## In1 La2 N1 Sc1 [P4/mmm]
DFT-r2SCAN results
remark: doubtful: the cell and its end members may not have kept one structure
ΔE_mix vs. Pm3̄m Sc₃InN and Pm3̄m La₃InN: 96.53 meV per atom